Calculated properties

When Ta2CoRu5 (space group I4/mmm) is calculated with HSE, the lowest optical phonon at the zone centre (negative if imaginary) is 71.81 cm⁻¹.

We ran PET-OMat-S (machine-learned potential) on Sr3FeCu2O6 (space group C2/m) and found that its lowest optical phonon at the zone centre (negative if imaginary) is 123.6 cm⁻¹.

We ran GGA-PBEsol on TaNbWMo (space group P4mm) and found that its lowest optical phonon at the zone centre (negative if imaginary) is 125.4 cm⁻¹, its resistivity from phonons at 300 K (in the basal plane) is 4.276 μΩ cm, its resistivity from phonons at 300 K (along c) is 4.508 μΩ cm, its electron-phonon coupling constant λ is 0.244 and its electrons' mean free path at 300 K is 17.14 nm.

When Ca5Se4Te (space group I4/m) (-3% biaxial strain in the (001) plane, other dimensions held) is calculated with GGA-PBEsol, the lowest optical phonon at the zone centre (negative if imaginary) is 69.93 cm⁻¹, the mean electronic relative permittivity is 6.292, the long-wavelength refractive index (mean over directions) is 2.508 and the birefringence (extraordinary less ordinary index) is -0.026.

When ZnSe (space group R3m) (-1% biaxial strain in the (0001) plane) is calculated with r²SCAN, the lowest optical phonon at the zone centre (negative if imaginary) is 43.95 cm⁻¹.

When Y2Sc6O (space group Fm-3m) is calculated with SevenNet-0 (machine-learned potential), the lowest optical phonon at the zone centre (negative if imaginary) is -413.5 cm⁻¹.

We ran r²SCAN on Al4NP2As (space group P-4m2) and found that its lowest optical phonon at the zone centre (negative if imaginary) is 96.34 cm⁻¹, its mean lattice thermal conductivity at 300 K is 24.54 W/(m K), its lattice thermal conductivity across the c axis at 300 K is 28.66 W/(m K) and its mean lattice thermal conductivity at 300 K with a single isotope of each element is 24.54 W/(m K).

We ran PET-OMat-S (machine-learned potential) on InAlPSb (space group P21/m) and found that its lowest optical phonon at the zone centre (negative if imaginary) is 30.19 cm⁻¹.

We ran r²SCAN on zirconium(IV) oxide (ZrO2) (space group P42/nmc) (+3% shear strain between [100] and [001]) and found that its lowest optical phonon at the zone centre (negative if imaginary) is 105.5 cm⁻¹, its mean electronic relative permittivity is 5.066 and its long-wavelength refractive index (mean over directions) is 2.251. In the lab, ZrO2 (tetragonal, P42/nmc) shows a refractive index of 2.05 (film, visible region, approximate). In the lab, unstrained ZrO2 (tetragonal, P42/nmc) shows an electronic permittivity of 4.9 (orientation average).

When Ta2P3 (space group P-6m2) is calculated with r²SCAN, the lowest optical phonon at the zone centre (negative if imaginary) is 108.0 cm⁻¹.

We ran GGA-PBEsol on LuIr4Au (space group F-43m) (on the lattice of LuNi4Au) and found that its lowest optical phonon at the zone centre (negative if imaginary) is -103.9 cm⁻¹.

We ran r²SCAN on Y6P3TeSe2 (space group C2/m) (on the lattice of Sc6P3TeSe2) and found that its lowest optical phonon at the zone centre (negative if imaginary) is 96.96 cm⁻¹.

When MgInBr2Cl (space group P4/mmm) is calculated with SevenNet-0 (machine-learned potential), the lowest optical phonon at the zone centre (negative if imaginary) is -48.21 cm⁻¹.

When Sb2CrO2Se3 (space group I4/mmm) is calculated with SevenNet-0 (machine-learned potential), the lowest optical phonon at the zone centre (negative if imaginary) is 35.62 cm⁻¹.

When GdIr2Ga2 (space group I4/mmm) (+1% uniaxial strain along [001]) is calculated with HSE, the lowest optical phonon at the zone centre (negative if imaginary) is 75.84 cm⁻¹.

When Au3SF2 (space group Immm) (+2.4% uniaxial strain along [100], other dimensions held) is calculated with HSE06+D3(BJ), the lowest optical phonon at the zone centre (negative if imaginary) is -113.1 cm⁻¹.

When BaSr2S3 (space group Immm) is calculated with SevenNet-l3i5 (machine-learned potential), the lowest optical phonon at the zone centre (negative if imaginary) is -71.51 cm⁻¹.

When Mg2Nb2O7 (space group C2/m) is calculated with GGA-PBEsol, the lowest optical phonon at the zone centre (negative if imaginary) is 31.91 cm⁻¹, the mean electronic relative permittivity is 3.750 and the long-wavelength refractive index (mean over directions) is 1.937.

When CsLi2BiBr6 (space group R-3) (-0.5% biaxial strain in the (10-10) plane) is calculated with GGA-PBEsol, the lowest optical phonon at the zone centre (negative if imaginary) is 31.55 cm⁻¹, the mean electronic relative permittivity is 3.355 and the long-wavelength refractive index (mean over directions) is 1.832.

When CsKSb2SSe3 (space group P1) (-1.5% biaxial strain in the (001) plane) is calculated with GGA-PBEsol, the lowest optical phonon at the zone centre (negative if imaginary) is 25.02 cm⁻¹, the mean electronic relative permittivity is 6.039 and the long-wavelength refractive index (mean over directions) is 2.458.

We ran HSE06+D3 on gamma-H4NBr (+1.5% uniaxial strain along [100]) and found that its lowest optical phonon at the zone centre (negative if imaginary) is 72.85 cm⁻¹.

We ran r²SCAN on YCu (space group P63/mmc) (on the lattice of YPt) (remark: doubtful) and found that its lowest optical phonon at the zone centre (negative if imaginary) is 86.11 cm⁻¹.

When Mg2CdZnO4 (space group Cm) is calculated with GGA-PBEsol, the lowest optical phonon at the zone centre (negative if imaginary) is 71.78 cm⁻¹, the mean electronic relative permittivity is 4.148 and the long-wavelength refractive index (mean over directions) is 2.037.

When In7PAs6 (space group R3m) is calculated with SevenNet-0+D3(BJ) (machine-learned potential), the lowest optical phonon at the zone centre (negative if imaginary) is 22.64 cm⁻¹.